Simulation summary

[r2SCAN] IrZn4(101) surface (space group I4/m): work function = 4.15 eV
[r2SCAN] Dy3Mn2Co7(01-15) surface (space group R-3m): work function = 3.41 eV
[r2SCAN] ZrMoN2(012) surface (space group Pnma): work function = 3.83 eV
[PBEsol] TbTa2Os2(103) surface (space group I4/mmm): work function = 3.75 eV
[r2SCAN] Zr3Cu4Si2(20-21) surface (space group P-62m): work function = 4.01 eV
[r2SCAN] Hf4SiN3(10-10) surface (space group P63/mmc): work function = 2.96 eV
[r2SCAN] β-Nb2C(21-31) surface (space group P-31m): work function = 3.70 eV
[r2SCAN] Y2ZnSe(010) surface (space group Cmcm): work function = 3.18 eV